DFT results

We ran DFT-PBEsol on orthorhombic CoFe (100) (space group Cmmm, orthorhombic) (4.2 Å thin film) and found that its γ_surf is 2.97 J/m^2. We ran DFT-PBEsol on the (100) surface of Ba2SnPbO6 (space group I4/m) (5.9 Å film) and found that its γ_surf is 0.82 J/m^2. When L12-ordered CoPd₃ (111) (6.7 Å thin film) is calculated with AM05 (remark: doubtful: it includes the strain energy of another functional's geometry), the γ_surf is 1.78 J/m^2. We ran SevenNet-0 (machine-learned potential) on the (010) surface of Ti3CrN4 (space group C2/m) (4.4 Å film) and found that its γ_surf is 2.34 J/m^2.